First-principles data

Formula; Method; Remark; Result
B for Si in plane 2 (site 4, with 3 Ti and 3 Si as neighbours) at a contact of amorphous Ti0.50Si0.50 on Si, sample 14; HSE06 + SOC; -; "E_seg relative to the bulk -0.75 eV; change in electron Schottky barrier height 0.220 eV"
the insertion of BF into H3C-SiH3; CCSD(T) at the basis limit; -; "insertion barrier height 140.34 kJ mol⁻¹; ΔEr -177.43 kJ mol⁻¹; triplet energy of the inserting species relative to its singlet 352.78 kJ mol⁻¹"
a Σ9(221) grain boundary in Cu with O in hole 1; LDA (SIESTA, on a learned potential's structure, single-ζ); -; RA product 0.83 fΩ m²
Mo Σ7(123) GB co-doped with S (interstitial site 1) and O (tight substitutional site) in a 2× cell; r2SCAN; -; "segregation energy per defect -2.21 eV; γGB 0.12 J m-2; grain boundary excess volume 0.767 Å; RA product 1.016 fΩ m²"
SnF2 insertion into H3Si-F; CCSD(T) (PySCF, basis: cc-pV(T+d)Z); -; entrance-channel well depth 35.29 kJ mol⁻¹
P substituting for Ge on the film side of the interface between Ge and amorphous Ti0.50Ge0.50 (sample 1, site 3, coordinated by 5 Ti and 2 Ge); HSE06 + SOC; -; "E_seg relative to the bulk -1.29 eV; change in electron Schottky barrier height -0.056 eV"
O on Cu(111) under -2% strain; the mean of r²SCAN and BEEF-vdW; -; "adsorption energy E_ads of O at 1/4 monolayer -1.42 eV; O adsorption energy (θ = 1/4 → 1/2 ML) -0.05 eV; differential O chemisorption energy (1/2 → 1 ML) 1.37 eV; ΔWF at 1/4 ML coverage 1.05 eV; ν⊥(O) at 1/4 ML 482 1/cm; layer inversion energy for the two outermost layers under adsorbed oxygen 0.00 eV atom⁻¹"
O/Rh(111) at -2% strain after exposure to 5 L of O2 at 390 K; kinetic Monte Carlo on BEEF-vdW (VASP); -; surface coverage of O atoms 0.33 ML
Σ27(552) grain boundary in W, second form, with F for its roomy atom; r2SCAN; -; "segregation energy per defect -1.31 eV; grain boundary excess volume 0.877 Å"
Mo Σ5(310) GB with interstitial C (site 1) and S substituting for Mo at both the large- and small-volume sites in the 3× supercell; r²SCAN (our DFT code, on a learned potential's structure, mesh ang: 32, transmission mesh ang: 180); -; RA product 1.133 fΩ m²
oxidative addition of the H3C–SiH3 bond to BCl; ωB97M-V (PySCF); -; ΔEr -247.18 kJ mol⁻¹
oxygen on a monolayer of Pt on Ir(111), after 3 L of O2 at 400 K; the mean of r²SCAN and BEEF-vdW; -; "adsorption energy of the last O atoms added -0.64 eV; mean adsorption energy of oxygen -0.57 eV"
oxygen on a monolayer of Al on Ir(111) at +4% strain; r²SCAN (VASP, free layers: 2, k points: 12, layers: 4, spin orbit: False); -; "adsorption energy E_ads of O at 1/4 monolayer -5.15 eV; ν⊥(O) at 1/4 ML 481 1/cm"
Σ3(112) twin boundary in tungsten with hydrogen occupying interstitial position 1 and silicon replacing the host atom at the large-volume site; HSE06 (our DFT code, on a learned potential's structure, coarse mesh); -; "segregation energy per defect -0.33 eV; γGB 0.0300 J m-2"
a Σ13(510) grain boundary in Cu with C in hole 2; r²SCAN (VASP, on a learned potential's structure, cutoff ev: 450, mesh ang: 32); -; segregation energy per defect -0.75 eV
Te diffusion via the O–Si⁴⁺–(AlH)_O pathway at the SiO2/Si(001) interface (model B, site 30, ∠Si–O–Si = 153°, 157°); HSE06 (VASP, on relaxed structures, arrangements: 3); -; reaction energy of the hop -2.13 eV
Σ = 7 (123) CSL boundary in molybdenum with both its loose-site atom and its tight-site atom missing; r2SCAN; -; "segregation energy per defect -3.04 eV; γGB 2.017 J m-2; grain boundary excess volume 0.256 Å; RA product 0.722 fΩ m²"
O/Ti(0001) after exposure to 100 L of O2 at 250 K; the mean of r²SCAN and BEEF-vdW; a bulk oxide is more stable; "adsorption energy of the last O atoms added -4.48 eV; mean adsorption energy of oxygen -5.47 eV"
oxygen on a monolayer of Ru on Pt(111); the mean of r²SCAN and BEEF-vdW; -; "adsorption energy E_ads of O at 1/4 monolayer -3.12 eV; O adsorption energy (θ = 1/4 → 1/2 ML) -2.63 eV; differential O chemisorption energy (1/2 → 1 ML) -2.31 eV; ΔWF at 1/4 ML coverage -0.03 eV; ν⊥(O) at 1/4 ML 397 1/cm; layer inversion energy for the two outermost layers under adsorbed oxygen 0.41 eV atom⁻¹"
F hopping along Si⁰-Si²⁺-O at a Si(001)/SiO2 interface, model A (entry 22: Si-Si 2.38 Å, Si-O-Si 139°) with charge -1; HSE06; -; "E_form vs. the atom in crystalline Si and a host of equal charge -1.22 eV; reaction energy of the hop -0.920 eV; migration barrier 0 eV"
As migration along the Ge–NH–Si⁴⁺ path at the Si(111)/SiO2 interface under -2.5% strain (Ge replacing Si³⁺, NH replacing O, model A, across 33, Si–O–Si angle 149°); HSE06 (CP2K, on relaxed structures); -; reaction energy of the hop 1.10 eV
oxidative addition of the H3Si–NH2 bond to CF2; CCSD(T) at the basis limit; -; "entrance-channel well depth -21.84 kJ mol⁻¹; insertion barrier height 16.05 kJ mol⁻¹; ΔEr -159.84 kJ mol⁻¹"
adsorbed oxygen on a single-layer Rh skin on Pt(111) (slab strained by +7%); RPA (VASP, free layers: 2, k points: 12, layers: 4); -; differential O chemisorption energy (1/2 → 1 ML) -1.66 eV
Al substituting for Si on the film side of the a-Ti0.62(Si,Ge)0.38/Si0.5Ge0.5 contact (site 4, coordinated to 6 Ti, 2 Ge and 2 Si, sample 4); HSE06 + SOC; -; "E_seg relative to the bulk -0.38 eV; change in electron Schottky barrier height -0.01 eV"
a Σ9(221) grain boundary in Rh with C in hole 1 and O in hole 2 and S in hole 3; r²SCAN (our DFT code, on a learned potential's structure); -; RA product 0.885 fΩ m²
Ru (21-30) GB with O segregated to interstitial site 1 and C to interstitial site 2; r²SCAN (our DFT code, on a learned potential's structure, mesh ang: 32); -; "segregation energy per defect -1.55 eV; γGB 0.33 J m-2"
phosphorus impurity occupying silicon site 1 in plane 3, surrounded by 4 Si, at an amorphous Co0.50Si0.50 contact on silicon (sample 2); r2SCAN; -; "volume expansion caused by the dopant -0.632 Å3; energy remaining after the dopant is removed 0.00013 eV; absolute residual ΔV after dopant removal 0.030 Å3"
Σ13(134) GB in W containing an interstitial H impurity in cavity 2; r²SCAN (our DFT code, on a learned potential's structure, coarse mesh); -; "segregation energy per defect -0.97 eV; γGB 1.93 J m-2"
S_Si defect coordinated to 1 Co and 4 Si at site 4 in plane 2 of Si/a-Co0.50Si0.50 junction sample 2; r²SCAN (VASP, relaxed); -; "E_seg relative to the bulk -1.64 eV; change in electron Schottky barrier height -0.550 eV; volume expansion caused by the dopant 6.09 Å3"
Σ5(210) GB in Ir with interstitial Si at site 1; PET-MAD (a learned potential); -; "segregation energy per defect -1.10 eV; γGB 0.33 J m-2; grain boundary excess volume 0.873 Å"
S substituting for Si on the film side of the interface between Si and amorphous Ti0.50Si0.50 (sample 1, site 1, coordinated by 4 Ti and 1 Si); HSE06 (VASP, unrelaxed, k points: 2); -; "E_seg relative to the bulk -2.22 eV; change in electron Schottky barrier height -0.035 eV"
adsorbed oxygen on a single-layer Pd skin on Rh(111) (slab strained by +1%); the mean of r²SCAN and BEEF-vdW; -; "adsorption energy E_ads of O at 1/4 monolayer -1.02 eV; ΔWF at 1/4 ML coverage 0.86 eV; layer inversion energy for the two outermost layers under adsorbed oxygen -0.14 eV atom⁻¹"